dimerized Si(100)-(2×1) with one terminal Si-F bond per dimer atom, etch step (*Si)2(*SiF)SiF + CF3(g) → (*Si)(*SiF)SiF(CF3) + *Si• (CF3• breaking the Si-Si back bond), supercell cross-section 1.18 nm²
functional: transition-state theory on HSE06-D3(BJ)//r2SCAN+rVV10 with a ωB97M-V cluster correction
remark: r2SCAN+rVV10 missed its lab check on barriers; a lower path may exist; for an etchant aimed at that atom, though a free one may go elsewhere; semilocal DFT tends to lower or remove radicals' barriers
log10(r/s⁻¹) for barrier crossing per vacant site from the gas at 1 Torr and 25 °C: -6.4
log10(r/s⁻¹) for barrier crossing per vacant site from the gas at 1 Torr and 250 °C: -3.0
log10(r/s⁻¹) for barrier crossing per vacant site from the gas at 1 Torr and 600 °C: -1.0
decadic logarithm of the barrier-crossing rate constant in s⁻¹ from the adsorbed state at 25 °C: 1.7
decadic logarithm of the barrier-crossing rate constant in s⁻¹ from the adsorbed state at 250 °C: 6.0

rutile GeO2 (space group P42/mnm, #136), osmium substituting for germanium (OsGe), M_tot = 2 μ_B at q = 0, M_tot = 1 μ_B at q = -1
functional: r2SCAN
remark: one charge would lose its carrier to a band
offset ΔQ of the potential energy curve minima for charge states 0 and -1: 0.75 amu^½ Å
maximum atomic displacement between charge states 0 and -1: 0.04 angstrom